According to r2SCAN+rVV10, the (10-10) surface of Sm(OH)3 (P63/m) has a surface energy of 0.57 J/m².

According to r2SCAN+rVV10, the (11-20) surface of HgZnTeSe (R3m) has a surface energy of 0.37 J/m².